Calculated properties

HCHO* → HCO* + H* on Mo(110) precovered with 6.2 I/nm² (1.12 nm² cell) was studied in RPBE//rev-vdW-DF2 (remark: not checked against measurements), where its reaction energy with each species adsorbed separately equals -0.50 eV. La on Zr's site next to W on Hf's site in HfZrO4 [Pc] (polar orthorhombic phase, Hf and Zr in alternate (001) planes, charge -1, spin 1, about C1 symmetry, nucleus: Hf with 7 O at 2.02 to 2.26 Å, 3.47 Å from the atom with the most spin) was studied in DD-PBE0 on HSE06 geometries, where its N↑ − N↓ in the atom's Voronoi cell equals 0.003 electrons. a single Ti atom adsorbed on Pt(111) (unreacted with the surface) was studied in RPBE (remark: the same calculation in r2SCAN+rVV10 missed its lab check), where its energy released on adsorbing a free atom from vacuum (positive if exothermic) equals 6.32 eV. Within GGA-PBEsol, N GB diffusion in fcc Ir (along the Σ7 (321)[-111] symmetric tilt GB) (remark: the same calculation in r2SCAN missed its lab check) is found to have a N interstitial migration barrier along [-111] of 0.90 eV and a N interstitial migration barrier along [1-45] of 1.14 eV. Within transition-state theory on r²SCAN+rVV10, one triplet O2 molecule in vitreous Al3O3N (remark: not checked against measurements; a learned potential made the glass; the search can miss sites where the gas takes an electron or reacts; for the intact gas, which may also react with the glass; may be too low, as a cell with no path isn't counted; uncertain by an order of magnitude or more; a real film may be far more permeable; in some cells the gas reacts beyond the saddle, or the gas is partly an ion, which semilocal DFT favours, or some of the gas's spin passes to the glass, or the barrier is only a lower bound for its path, or a lower path may be missing) is found to have a log10 permeability in mol/(m s Pa) at 25 °C (dilute-gas limit, median of 4 cells) of -92.6, a log10 permeability in mol/(m s Pa) at 200 °C (dilute-gas limit, median of 4 cells) of -64.3 and a log10 permeability in mol/(m s Pa) at 400 °C (dilute-gas limit, median of 4 cells) of -49.9. diffusion of the pair of substitutional S and a vacancy on Si sites along the coincidence interface of tetragonal MoSi2(110) with Ti(0001) (matched at 4:9 surface cells, rotated by 0.1°, Ti strained by 2.8% and 2.5%) was studied in RPBE (remark: the same calculation in r2SCAN missed its lab check; an idealized interface), where its ΔE_seg (reference: same defect in bulk MoSi2, negative = segregation favored) equals -2.16 eV. gaseous Zr(allyl)Cl3 (name: (allyl)trichlorozirconium) was studied in binary-encounter-Bethe (BEB) theory on G0W0 levels//ωB97X-D3(BJ) (remark: not checked against measurements), where its electron-impact TICS at 10 eV equals 0.121 Å², its electron-impact TICS at 12 eV equals 0.585 Å², its electron-impact TICS at 15 eV equals 3.57 Å², its electron-impact TICS at 20 eV equals 8.93 Å², its electron-impact TICS at 30 eV equals 16.1 Å² and its electron-impact TICS at 50 eV equals 21.5 Å². The O_As-H_i complex in zinc-blende gallium arsenide [F-43m] (charge +1, spin 1/2, about Cs symmetry, nucleus: As with 4 Ga at 2.45 Å, 6.09 Å from the atom with the most spin, mean of 2 alike) was studied in r²SCAN on HSE06 geometries (remark: this charge is never the stable one), where its N↑ − N↓ in the atom's Voronoi cell equals 0.018 electrons. A surface Hf atom (bonded to 5 O and N, and to Cl of the adsorbate; 1.2 Å below the adsorbate-free surface's top heavy atom) beside intact adsorbed MoO2Cl2 on HfO2(001) (monoclinic, aminated, 3.8 bridging NH2 + 3.8 bridging OH per nm²) (coverage 0.95 per nm²) was studied in HSE06 ΔSCF on r²SCAN+rVV10 geometries (remark: its lab check passed, but had no case like this; the surface is metastable, as it has a lower form; its calibration, in a metal, may not carry over; less sure for a transition metal in a compound), where its Hf 4f7/2 binding energy (referenced to the vacuum level of the adsorbate-free surface, calibrated to one measured line) equals 20.83 eV. Within HSE06 hybrid DFT, the Co_i defect in diamond-cubic germanium (at the measured lattice, charge +1, spin 1, about Td symmetry, nucleus: Ge with 4 Ge at 2.45 to 2.49 Å and 1 Co at 2.53 Å, 2.53 Å from the atom with the most spin, mean of 4 alike) (remark: the isotropic part lacks core polarization) is found to have a ⁷³Ge Fermi contact hyperfine interaction of -2.09 MHz and a ⁷³Ge dipolar hyperfine constant T (A∥ = a_iso + 2T) of 0.40 MHz. Within harmonic transition-state theory on rev-vdW-DF2, the reaction SiH3N(CH3)2* → SiH2N(CH3)2* + H* on Si-terminated NbSi2(10-12) precovered with 16.3 F per nm² (1.53 nm² cell) (remark: this method missed its lab check on clean surfaces' barriers; the layer has a lower arrangement that the search missed; the surface itself rearranges; the layer rearranges into a higher form than its reference, and a lower one may exist; may include a further rebuilding of the surface; may be too fast, as any rise to the separated fragments isn't counted) is found to have a log10 of the reactive sticking coefficient at 300 °C, neglecting site blocking by the layer of -8.3. Within r²SCAN on HSE06 geometries, the Ca_Al-La_Al complex in sapphire (alumina) (charge 0, spin 1/2, about C1 symmetry, nucleus: Al with 6 O at 1.80 to 1.99 Å, 1.96 Å from the atom with the most spin) is found to have a ²⁷Al CQ of 3.85 MHz and a N↑ − N↓ in the atom's Voronoi cell of -0.007 electrons. Within HSE06 hybrid DFT, the Li_Al-V_N complex in wurtzite aluminum nitride (charge +2, spin 1/2, about Cs symmetry, nucleus: N with 3 Al at 1.82 to 1.85 Å and 1 Li at 1.86 Å, 3.31 Å from the atom with the most spin, mean of 2 alike) is found to have an a_iso(¹⁴N) of 3.42 MHz, a ¹⁴N dipolar HFCC A_dip (A∥ = A_iso + 2A_dip) of 2.54 MHz, an e²Qq/h (¹⁴N) of -0.60 MHz, a quadrupole asymmetry parameter of 0.35, a N↑ − N↓ in the atom's Voronoi cell of 0.047 electrons and a PAW-sphere s spin population of the atom of 0.002 electrons. Within r2SCAN meta-GGA, MgF2 [P42/mnm] (rutile-type structure, in tension along [100], other stresses relaxed) is found to have a d(Mg–F) of the most stretched bond at tensile strain ε = 12.5% of 2.061 Å, a d(Mg–F) of the most stretched bond at tensile strain ε = 15% of 2.090 Å, a d(Mg–F) of the most stretched bond at tensile strain ε = 17.5% of 2.123 Å, a d(Mg–F) of the most stretched bond at tensile strain ε = 20% of 2.158 Å, a d(Mg–F) of the most stretched bond at tensile strain ε = 22.5% of 2.199 Å and a d(Mg–F) of the most stretched bond at tensile strain ε = 25% of 2.244 Å. Within transition-state theory on r²SCAN+rVV10, the etch step (*N)SnF3 + HCl(g) → *NH + SnClF3(g) (HCl breaking the last Sn-N back bond; once the site has reacted with 2 HF; Sn in place of the reacting Si atom; the site also has a dative bond to *NH; the site also has a dative bond to *NH2) on β-Si3N4(0001) with 6.0 NH2 and 6.0 NH per nm² (1.50 nm² cell) (remark: this method missed its lab check on barriers; a higher saddle may lie on the way; the products lie above the transition state; the saddle covers only a later part of the step) is found to have a log10 of the forward rate per vacant site (s⁻¹) from the gas at a reactant partial pressure of 1 Torr and 250 °C of -0.9 and a log10 of the forward rate per vacant site (s⁻¹) from the gas at a reactant partial pressure of 1 Torr and 600 °C of 0.3. Within rev-vdW-DF2, an ordered monolayer of the phosphonic acid C7H9O3P (R-PO(OH)2 → RPO3H* + ½ H2, R = benzyl) on uncoated TiN(100) substrate (3.2 molecules per nm², 2 per cell) (remark: not checked against measurements) is found to have a monolayer formation energy per molecule from the uncoated substrate and the vapor (negative values favorable) of -3.37 eV, an area-normalised energy of reaction between the uncoated substrate and the vapour (negative when exothermic) of -10.8 eV/nm² and a work function Φ of the uncoated substrate of 3.19 eV.